* wurtzite OZn, H(i), q = +1: GGA-PBEsol (remark: its small supercell probably lowers the symmetry; rough, as an atom is too loosely held to be harmonic) stretching force constant between H and O (the nearest O) 43.0 eV/Å², stretching force constant between H and Zn (the nearest Zn) 0.6 eV/Å², stretching force constant between H and Zn (the 2nd to 4th nearest Zn) 1.0 eV/Å²